Computed values

| crystal | space group | case | method | remark | result |
|---|---|---|---|---|---|
| α-quartz SiO2 | P3221 | Sn on Si's site next to a vacancy of O, net spin 1 μB at charge +1 and 0 μB at charge 0 | HISS | one charge is never the lowest (negative U); such values missed their lab check | energy released on relaxing charge state +1 from the equilibrium geometry of charge state 0 to its own 2.35 eV; energy released on relaxing charge state 0 from the equilibrium geometry of charge state +1 to its own 2.60 eV |
| low-density non-crystalline InGaZnO4 (mass density 5.53 g/cm³) | - | Zn atom (neighbours O at 1.91, 1.91, 1.93 and 2.09 Å; nearest metal Zn at 2.87 Å; 2.53 Å from the defect) at interstitial H (charge 0; as H on metal; nearest metals Zn at 1.8 Å, In at 2.4 Å, Zn at 2.5 Å, In at 2.9 Å and Ga at 3.2 Å) | DFT-r2SCAN | a learned potential made the glass; this form is never the stable one in HSE06 | s-like net spin within the atom's PAW radius -0.002 electrons; p-electron spin moment of the atom within its PAW sphere -0.002 electrons; net spin of d character in the atom's projector augmented-wave sphere 0.002 electrons |
| HfO2 | Pca21 | N migration by the vacancy mechanism, path: the lowest for long-range travel along one line, on O's site, paired with a vacancy of O, charge +1 | DFT-r2SCAN | a rival form or path lies close; not checked against measurements | ΔP_min, lowest principal value of the transition-state elastic dipole tensor less the orientational average of the ground-state one (P > 0 for expansion) -12.3 eV; intermediate principal value of the saddle-point elastic dipole tensor relative to the orientation-averaged ground state (positive = expansive) 8.5 eV; maximum eigenvalue of the elastic dipole difference P_saddle − ⟨P_gs⟩, with ⟨ ⟩ the average over orientations (positive = expansive) 12.1 eV |
| monoclinic ZrO2 | - | Ge_Zr center, spin state with total moment 0 μB for defect charge 0 and 1 μB for defect charge -1 | DFT-HSE06 | one charge is never the lowest (negative U); from an extrapolated curve; such values missed their lab check | energy released on relaxing charge state -1 from the equilibrium geometry of charge state 0 to its own 1.67 eV; S (q = -1, from the q = 0 geometry) 52 |
| c-Si | - | Bi_Si center, charge state +1 | r²SCAN + T-matrix | not checked against measurements | resonance frequency for phonon scattering 2.0 THz |
| H at the Σ13 (431)[-111] symmetric tilt grain boundary in bcc Mo | - | one solute atom per 1.01 nm² | DFT-PBEsol | the same calculation in r2SCAN missed its lab check | segregation energy from interstitial solution in bulk molybdenum to the energetically most favourable site (negative if bound) -0.82 eV |
| (2×2)-O/Ru(0001) (0.25 ML, hcp hollow) | - | Cl atom (bonded to 3 Ru of the surface) of reacted SiMe3Cl (split into C3H9Si (on O) and Cl (on Ru)), surface coverage 0.99 nm⁻² | PBEsol ΔSCF on r²SCAN+rVV10 geometries | not checked against measurements; other products may be lower | core-level Cl 2p3/2 binding-energy shift (relative to Cl bonded to Si in gaseous SiMe3Cl, after adding the adsorbate-free surface's work function) -1.34 eV |